Computed values

| crystal | symmetry | system | observed | method | remark | conduction-band effective mass [mₑ] |
|---|---|---|---|---|---|---|
| Zn3InScO6 | R3m | +2% uniaxial strain along [11-20] | - | DFT-r2SCAN | - | 0.31 |
| 24R-SiC | R3m, No. 160 | +3% (0001) biaxial strain | unstrained SiC (alpha, wurtzite, P63mc): electron mass 0.6 m_e (300 K) | mBJ | - | 0.45 |
| Pb3CdSSe3 | R3m, No. 160 | - | - | DFT-PBE | - | 0.14 |
| Ba2CaTeO6 | Fm-3m, No. 225 | - | - | DFT-PBEsol | - | 0.46 |
| GeSi5N8 | I-4, No. 82 | - | - | DFT (LDA) | - | 0.64 |
| TiMoN2F4 | Amm2, No. 38 | - | - | GLLB-SC | doubtful | 0.85 |
| Ta2NbPO10 | Pm, No. 6 | - | - | DFT-r2SCAN | - | 0.86 |
| tetragonal PbTiO3 | P4mm, No. 99 | +2% (110) biaxial strain | - | DFT-PBE | doubtful: it relaxed to a cell whose proportions differ from the given one's by over 8% | 1.02 |
| BaFCl | P4/nmm, No. 129 | +0.75% (001) biaxial strain | - | DFT-PBEsol | - | 0.55 |
| CsPbClI2 | Pmmm, No. 47 | at 4 GPa | - | DFT-PBEsol | - | 0.31 |
| GeSi2N4 | Cc, No. 9 | +1% strain applied along the [010] axis | - | DFT (LDA) | - | 0.57 |
| HfSiC2 | P63mc, No. 186 | - | - | DFT-PBE | - | 0.31 |
| LiLaMo2O8 | I-4 | - | - | DFT-PBE | doubtful | 3.48 |
| CdHgBr4 | - | two-dimensional crystal, in-plane uniaxial ε = +1.6%, ⊥ shortest lattice translation | - | DFT-PBE | - | 0.48 |
| LaYSc2O6 | I-42m | - | - | DFT-PBEsol | - | 0.99 |
| Al3AsSb2 | P3m1, No. 156 | - | - | r2SCAN+D3(BJ)-ATM | - | 0.21 |
| K2MgSiO4 | F-43m | - | - | DFT-PBE | - | 0.46 |
| NaBiS2 | R-3m, No. 166 | - | - | DFT-r2SCAN | - | 0.27 |
| Tl3AsSe2S | Cm, No. 8 | - | - | DFT (LDA) | doubtful: the gap is so narrow that the bands may be inverted | 0.27 |
| CdZnTe2 | P3m1, No. 156 | +1.6% (0001) biaxial strain | - | DFT-PBEsol | - | 0.07 |
| InGaAl2P4 | Cm | - | - | DFT-PBEsol | doubtful | 0.34 |
| BaPbZr2O6 | Amm2, No. 38 | - | - | DFT-PBE | - | 0.64 |
| AlB2N3 | Fmm2 | - | - | LAK | - | 0.65 |
| Cd3Zn2Se5 | R3m, No. 160 | +1% (11-20) biaxial strain | - | DFT-r2SCAN | - | 0.10 |